With AM05, we obtain for Mn3Pt2 (P4/mmm) (-1% uniaxial strain along [100]) (remark: not the ground state; doubtful) a near-Fermi-level density of states (DOS, window half-width ≈ 0.2 eV) of 0.857 states/eV per atom, a degree of spin polarisation around EF of 11.71 % and a maximum local spin moment of 3.610 μ_B.

With LAK, we obtain for tetragonal MoW2Si (P4_2/mmc, tetragonal) a near-Fermi-level density of states (DOS, window half-width ≈ 0.2 eV) of 0.419 states/eV per atom.

Calculations on orthorhombic AlCd4 (Immm, orthorhombic) (in the Mg4Al lattice) with DFT-LDA yield a near-Fermi-level density of states (DOS, window half-width ≈ 0.2 eV) of 0.346 states/eV per atom.

Calculations on IrNi5 (Cmmm) (-2.25% biaxial strain in the (010) plane, other dimensions held) with r2SCAN meta-GGA yield a near-Fermi-level density of states (DOS, window half-width ≈ 0.2 eV) of 1.107 states/eV per atom, a degree of spin polarisation around EF of -65.83 %, a maximum local spin moment of 0.829 μ_B, an elastic strain energy of 19.46 meV atom⁻¹ and an average of the two in-plane principal stresses (tension taken as positive) of -13.17 GPa.

With r²SCAN+D3(BJ), we obtain for hexagonal Ru7Mo (P-6m2, hexagonal) a near-Fermi-level density of states (DOS, window half-width ≈ 0.2 eV) of 0.833 states/eV per atom.

With HSE06 hybrid DFT, we obtain for Sc2CuAl3 (Cm) (on the lattice of Y2CuAl3) a near-Fermi-level density of states (DOS, window half-width ≈ 0.2 eV) of 0.574 states/eV per atom.

With rVV10, we obtain for SnMoS4 (Cm) a near-Fermi-level density of states (DOS, window half-width ≈ 0.2 eV) of 0.353 states/eV per atom.

Calculations on tetragonal Ru2MoHf3 (P4/mmm, tetragonal) with r2SCAN meta-GGA (remark: doubtful) yield a near-Fermi-level density of states (DOS, window half-width ≈ 0.2 eV) of 0.629 states/eV per atom.

With r²SCAN+rVV10, we obtain for cubic Zn3Au (Pm-3m, cubic) (in the AuNi3 lattice) a near-Fermi-level density of states (DOS, window half-width ≈ 0.2 eV) of 0.174 states/eV per atom and a Fermi velocity averaged over the Fermi surface of 15.35 10⁵ m/s.

Calculations on Y3LiNiCuAl3 (P-6) with HSE06 hybrid DFT yield a near-Fermi-level density of states (DOS, window half-width ≈ 0.2 eV) of 0.607 states/eV per atom.

With HSE06 hybrid DFT, we obtain for cubic In2LiIr (Fm-3m, cubic) a near-Fermi-level density of states (DOS, window half-width ≈ 0.2 eV) of 0.303 states/eV per atom and a Fermi velocity averaged over the Fermi surface of 10.89 10⁵ m/s.

Calculations on trigonal V3S5Se (P3m1, trigonal) with rVV10+SOC yield a near-Fermi-level density of states (DOS, window half-width ≈ 0.2 eV) of 0.488 states/eV per atom, a maximum local spin moment of 0.782 μ_B and a maximum absolute local orbital moment of 0.007 μ_B.

With r2SCAN meta-GGA, we obtain for monoclinic NaO3 (sodium ozonide) (P2_1, monoclinic) (uniaxial strain ∥ [001]: +0.5%) a near-Fermi-level density of states (DOS, window half-width ≈ 0.2 eV) of 1.142 states/eV per atom, an elastic strain energy of -0.020 meV atom⁻¹ and an applied uniaxial stress (σ > 0 for tension) of 0.095 GPa.

With r²SCAN+SOC, we obtain for PbSn (R-3m) a near-Fermi-level density of states (DOS, window half-width ≈ 0.2 eV) of 0.135 states/eV per atom.

With WC, we obtain for hexagonal Cd3Pt2Sr (P6/mmm, hexagonal) a near-Fermi-level density of states (DOS, window half-width ≈ 0.2 eV) of 0.378 states/eV per atom.

Calculations on SrLaPt2Zn2 (P-3m1) with HSE06 hybrid DFT (remark: doubtful) yield a near-Fermi-level density of states (DOS, window half-width ≈ 0.2 eV) of 0.574 states/eV per atom.

Calculations on cubic PtSi2 (Fm-3m, cubic) with HSE12+SOC yield a near-Fermi-level density of states (DOS, window half-width ≈ 0.2 eV) of 0.153 states/eV per atom and a Fermi velocity averaged over the Fermi surface of 8.271 10⁵ m/s.

With r2SCAN meta-GGA, we obtain for Mg4CuGa (I422) (-1.5% biaxial strain in the (100) plane) a near-Fermi-level density of states (DOS, window half-width ≈ 0.2 eV) of 0.357 states/eV per atom and an average of the two in-plane principal stresses (tension taken as positive) of -0.880 GPa.

With r²SCAN+D3(BJ)-ATM, we obtain for tetragonal Ga2YGe2 (I4/mmm, tetragonal) a near-Fermi-level density of states (DOS, window half-width ≈ 0.2 eV) of 0.322 states/eV per atom.

With HSE06 hybrid DFT, we obtain for cubic Cu2Ge (Fm-3m, cubic) a near-Fermi-level density of states (DOS, window half-width ≈ 0.2 eV) of 0.317 states/eV per atom and a Fermi velocity averaged over the Fermi surface of 12.47 10⁵ m/s.

With TM, we obtain for tetragonal Pd2CoCuAs2 (P-4m2, tetragonal) a near-Fermi-level density of states (DOS, window half-width ≈ 0.2 eV) of 0.646 states/eV per atom, a degree of spin polarisation around EF of 23.27 % and a maximum local spin moment of 0.659 μ_B.

Calculations on orthorhombic Ti2CaN3 (Immm, orthorhombic) with r2SCAN meta-GGA yield a near-Fermi-level density of states (DOS, window half-width ≈ 0.2 eV) of 0.379 states/eV per atom, a direction-averaged Drude plasma frequency of 2.893 eV and a bulk resistivity × MFP, directional mean of 20.69 10⁻¹⁶ Ω m².

Calculations on NbMn4Pb (F-43m) with MS-B86bl yield a near-Fermi-level density of states (DOS, window half-width ≈ 0.2 eV) of 1.184 states/eV per atom, a degree of spin polarisation around EF of 21.95 % and a maximum local spin moment of 1.691 μ_B.

Calculations on Ru3Ga (Fm-3m) (on the lattice of Fe3Ga) with WC yield a near-Fermi-level density of states (DOS, window half-width ≈ 0.2 eV) of 1.162 states/eV per atom and a Fermi velocity averaged over the Fermi surface of 2.172 10⁵ m/s.